Simulation summary

| Compound | Case | Theory | Remark | Work function φ [eV] |
|---|---|---|---|---|
| MoSTe | sheet, two layers, parallel, S over Te | optB88-vdW | doubtful | 3.64 |
| TaS2 | sheet, parallel bilayer, S-on-Ta stacking | DFT-LDA | - | 5.34 |
| NbS2 | sheet, two monolayers stacked with a 180° twist, sulfur over hollow sites | DFT-LDA | - | 6.35 |
| HfSTe | sheet | DFT (PBE) | - | 4.79 |
| HfSeTe | sheet, parallel bilayer, Te-on-Se stacking | PBE+D3(BJ) | doubtful | 4.84 |
| C | sheet, bilayer, parallel stacking, C over C | r²SCAN+rVV10 | doubtful | 4.30 |